According to r²SCAN, an O atom (neighbours Ga at 1.88 Å (which has 4 O), Ga at 1.88 Å (5 O), In at 2.07 Å (5 O); 3.93 Å from the defect) at an O vacancy (charge 0; the missing O was bonded to 2 In, 1 Ga and 1 Zn; nearest metals Zn at 1.5 Å, In at 1.9 Å, Ga at 2.1 Å, In at 3.0 Å and Ga at 3.6 Å) in amorphous InGaZnO$_{4}$ cooled from the melt at 3 K/ps (remark: not checked against measurements; a learned potential made the glass; includes a lasting rearrangement of the glass; with the core hole its sign may differ) has an initial-state O 1s binding energy relative to the average for oxygen in the defect-free film of 0.08 eV and an initial-state oxygen 1s core-electron binding energy minus that of the same atom without the defect of 0.31 eV.

According to r²SCAN, an O atom (bonded to 4 Zn; 3.61 Å from the defect) at interstitial H (charge -1; as a hydroxyl; nearest metals Zn at 2.5 Å, Zn at 2.7 Å, Zn at 2.8 Å, Ga at 2.9 Å and Ga at 3.0 Å) in amorphous oxide of Ga and Zn in the atomic ratio 1:2 (remark: not checked against measurements; a learned potential made the glass; it may ionize in a larger cell; metals trap two of the electrons, and in HSE06 such forms are almost never as stable as charge +1; without the cell's charged background, about 0.2 eV higher per unit of positive charge; with the core hole its sign may differ) has an initial-state O 1s binding energy relative to the average for oxygen in the defect-free film of -0.47 eV and an initial-state oxygen 1s core-electron binding energy minus that of the same atom without the defect of 0.01 eV.

According to r²SCAN, an O atom (bonded to 1 In and 3 Zn; 3.27 Å from the defect) at interstitial H (charge +1; as a hydroxyl; nearest metals Zn at 2.4 Å, Zn at 2.4 Å, In at 2.5 Å, Zn at 2.8 Å and In at 2.9 Å) in amorphous In-Ga-Zn oxide (In:Ga:Zn = 5:1:6) (remark: not checked against measurements; a learned potential made the glass; without the cell's charged background, about 0.2 eV higher per unit of positive charge; with the core hole its sign may differ) has an initial-state O 1s binding energy relative to the average for oxygen in the defect-free film of 0.36 eV and an initial-state oxygen 1s core-electron binding energy minus that of the same atom without the defect of 0.07 eV.

According to r²SCAN, an O atom (bonded to 3 In; 2.15 Å from the defect) at an O vacancy (charge +2; the missing O was bonded to 1 In and 2 Zn; nearest metals Zn at 2.2 Å, In at 2.6 Å, Zn at 2.9 Å, Zn at 3.2 Å and In at 3.2 Å) in amorphous 3:1:2 indium-gallium-zinc oxide (remark: not checked against measurements; a learned potential made the glass; without the cell's charged background, about 0.2 eV higher per unit of positive charge; with the core hole its sign may differ) has an initial-state O 1s binding energy relative to the average for oxygen in the defect-free film of -0.36 eV and an initial-state oxygen 1s core-electron binding energy minus that of the same atom without the defect of 0.27 eV.

At the r²SCAN level, an O atom (bonded to 3 In and 1 Zn; to 2 In and 1 Zn without the defect; 2.65 Å from the defect) at interstitial H (charge -1; as H on metal; nearest metals Zn at 1.8 Å, In at 2.0 Å, In at 2.1 Å, Zn at 3.2 Å and In at 3.3 Å) in amorphous 10:1:1 indium-gallium-zinc oxide (remark: not checked against measurements; a learned potential made the glass; usually not the lowest form at this charge; without the cell's charged background, about 0.2 eV higher per unit of positive charge; with the core hole its sign may differ) shows an initial-state O 1s binding energy relative to the average for oxygen in the defect-free film of -0.46 eV and an initial-state oxygen 1s core-electron binding energy minus that of the same atom without the defect of -0.05 eV.

At the r²SCAN level, an O atom (neighbours Ga at 1.92 Å (which has 4 O), In at 2.05 Å (5 O), In at 2.14 Å (6 O)) in amorphous oxide of In and Ga in the atomic ratio 1:2 (defect-free, quenched sample 2) (remark: not checked against measurements; a learned potential made the glass) shows an initial-state O 1s binding energy relative to the average for oxygen in the defect-free film of -0.51 eV.

According to r²SCAN, an O atom (bonded to 1 In and 2 Zn; 3.02 Å from the defect) at interstitial H (charge -1; as H on metal; nearest metals Zn at 1.7 Å, In at 2.0 Å, Zn at 3.0 Å, In at 3.0 Å and Zn at 3.5 Å) in amorphous 2:1:3 indium-gallium-zinc oxide (remark: not checked against measurements; a learned potential made the glass; usually not the lowest form at this charge; without the cell's charged background, about 0.2 eV higher per unit of positive charge; with the core hole its sign may differ) has an initial-state O 1s binding energy relative to the average for oxygen in the defect-free film of -0.91 eV and an initial-state oxygen 1s core-electron binding energy minus that of the same atom without the defect of -0.07 eV.

According to r²SCAN, an O atom (bonded to 2 In and 1 Ga; 3.28 Å from the defect) at an O vacancy holding one H (charge -1; as H on metal; the missing O was bonded to 3 In and 1 Zn; nearest metals In at 1.9 Å, In at 2.2 Å, In at 2.2 Å, In at 2.4 Å and Zn at 2.9 Å) in amorphous In-Ga-Zn oxide (In:Ga:Zn = 4:2:3) (remark: not checked against measurements; a learned potential made the glass; it may ionize in a larger cell; metals trap two of the electrons, and in HSE06 such forms are almost never as stable as charge +1; without the cell's charged background, about 0.2 eV higher per unit of positive charge; with the core hole its sign may differ) has an initial-state O 1s binding energy relative to the average for oxygen in the defect-free film of 0.17 eV and an initial-state oxygen 1s core-electron binding energy minus that of the same atom without the defect of -0.12 eV.

At the r²SCAN level, an O atom (bonded to 2 Ga and 2 Zn; 2.88 Å from the defect) at an O vacancy holding one H (charge +1; as H on metal; the missing O was bonded to 2 Ga and 1 Zn; nearest metals Ga at 1.8 Å, Zn at 2.0 Å, Ga at 2.5 Å, Zn at 3.1 Å and Ga at 3.3 Å) in amorphous Ga-Zn oxide (Ga:Zn = 2:1) (remark: not checked against measurements; a learned potential made the glass; without the cell's charged background, about 0.2 eV higher per unit of positive charge; with the core hole its sign may differ) shows an initial-state O 1s binding energy relative to the average for oxygen in the defect-free film of 0.59 eV and an initial-state oxygen 1s core-electron binding energy minus that of the same atom without the defect of 0.27 eV.

At the r²SCAN level, an O atom (bonded to 2 In and 2 Zn; 2.47 Å from the defect) (the higher in shift of 2 such) at interstitial H (charge -1; as H on metal; nearest metals Zn at 1.7 Å, Zn at 1.8 Å, In at 2.8 Å, Zn at 2.9 Å and Zn at 3.1 Å) in amorphous oxide of In and Zn in the atomic ratio 1:1 (remark: not checked against measurements; a learned potential made the glass; usually not the lowest form at this charge; without the cell's charged background, about 0.2 eV higher per unit of positive charge; with the core hole its sign may differ) shows an initial-state O 1s binding energy relative to the average for oxygen in the defect-free film of -0.18 eV and an initial-state oxygen 1s core-electron binding energy minus that of the same atom without the defect of -0.29 eV.

At the r²SCAN level, an O atom (bonded to 3 Ga; to 3 Ga and 1 Zn without the defect; 2.71 Å from the defect) at an O vacancy holding one H (charge -1; as H on metal; the missing O was bonded to 3 Ga and 1 Zn; nearest metals Ga at 2.0 Å, Ga at 2.2 Å, Ga at 2.4 Å, Zn at 2.4 Å and Ga at 3.0 Å) in amorphous In-Ga-Zn oxide (In:Ga:Zn = 1:3:2) (remark: not checked against measurements; a learned potential made the glass; it may ionize in a larger cell; metals trap two of the electrons, and in HSE06 such forms are almost never as stable as charge +1; includes a lasting rearrangement of the glass; without the cell's charged background, about 0.2 eV higher per unit of positive charge; with the core hole its sign may differ) shows an initial-state O 1s binding energy relative to the average for oxygen in the defect-free film of -0.26 eV and an initial-state oxygen 1s core-electron binding energy minus that of the same atom without the defect of -0.20 eV.

According to r²SCAN, an O atom (neighbours Ga at 1.82 Å (which has 4 O), Zn at 1.88 Å (4 O), Zn at 2.01 Å (4 O), Ga at 2.22 Å (5 O); 3.53 Å from the defect) at an O vacancy (charge +2; the missing O was bonded to 2 In and 2 Zn; nearest metals Zn at 1.8 Å, Zn at 2.1 Å, In at 2.3 Å, In at 2.7 Å and Ga at 3.3 Å) in amorphous 2:1:1 indium-gallium-zinc oxide (remark: not checked against measurements; a learned potential made the glass; includes a lasting rearrangement of the glass; without the cell's charged background, about 0.2 eV higher per unit of positive charge; with the core hole its sign may differ) has an initial-state O 1s binding energy relative to the average for oxygen in the defect-free film of 0.07 eV and an initial-state oxygen 1s core-electron binding energy minus that of the same atom without the defect of -0.39 eV.

According to r²SCAN, an O atom (bonded to 1 In, 1 Ga and 2 Zn; 3.40 Å from the defect) at an O vacancy (charge 0; the missing O was bonded to 1 In, 1 Ga and 1 Zn; nearest metals Ga at 1.5 Å, Zn at 1.6 Å, In at 2.2 Å, Zn at 3.3 Å and Zn at 3.4 Å) in amorphous 2:1:2 indium-gallium-zinc oxide (remark: not checked against measurements; a learned potential made the glass; with the core hole its sign may differ) has an initial-state O 1s binding energy relative to the average for oxygen in the defect-free film of 0.75 eV and an initial-state oxygen 1s core-electron binding energy minus that of the same atom without the defect of -0.11 eV.

At the r²SCAN level, an O atom (bonded to 1 In, 1 Ga and 1 Zn; 2.83 Å from the defect) at an O vacancy holding two H (charge 0; as two H on metals; the missing O was bonded to 1 In, 1 Ga and 2 Zn; nearest metals In at 1.9 Å, Zn at 2.4 Å, Zn at 2.4 Å, Ga at 2.7 Å and Zn at 3.4 Å) in amorphous 1:1:2 indium-gallium-zinc oxide (remark: not checked against measurements; a learned potential made the glass; includes a lasting rearrangement of the glass; with the core hole its sign may differ) shows an initial-state O 1s binding energy relative to the average for oxygen in the defect-free film of -0.14 eV and an initial-state oxygen 1s core-electron binding energy minus that of the same atom without the defect of 0.23 eV.

According to r²SCAN, an O atom (bonded to 3 Ga; 2.81 Å from the defect) (the higher in shift of 2 such) at interstitial H (charge +1; as a hydroxyl; nearest metals Ga at 2.5 Å, Ga at 2.5 Å, Ga at 2.7 Å, Ga at 2.8 Å and Ga at 3.1 Å) in amorphous oxide of In and Ga in the atomic ratio 1:5 (remark: not checked against measurements; a learned potential made the glass; without the cell's charged background, about 0.2 eV higher per unit of positive charge; with the core hole its sign may differ) has an initial-state O 1s binding energy relative to the average for oxygen in the defect-free film of 0.26 eV and an initial-state oxygen 1s core-electron binding energy minus that of the same atom without the defect of 0.46 eV.

According to r²SCAN, an O atom (bonded to 1 Ga and 2 Zn; 2.73 Å from the defect) at an O vacancy holding one H (charge -1; as H on metal; the missing O was bonded to 2 Ga and 2 Zn; nearest metals Ga at 1.8 Å, Ga at 2.2 Å, Zn at 2.4 Å, Zn at 2.6 Å and Zn at 2.9 Å) in amorphous 1:3:6 indium-gallium-zinc oxide (remark: not checked against measurements; a learned potential made the glass; metals trap two of the electrons, and in HSE06 such forms are almost never as stable as charge +1; without the cell's charged background, about 0.2 eV higher per unit of positive charge; with the core hole its sign may differ) has an initial-state O 1s binding energy relative to the average for oxygen in the defect-free film of -0.41 eV and an initial-state oxygen 1s core-electron binding energy minus that of the same atom without the defect of -0.11 eV.